Calculated properties

Calculations on Rb2(H6TeO6)(SO4) (P21/c) with r2SCAN yield an electron effective mass m_e* at 14° from c of 0.87 m_0 and an electron effective mass perpendicular to that direction of 0.95 m_0.